At the r²SCAN level, Bi replacing P in Ga₃AlP₄ (space group P4̄3m, No. 215) (chemically ordered alloy) shows a bismuth Bader net charge at a total defect charge of 0 of -0.75 e.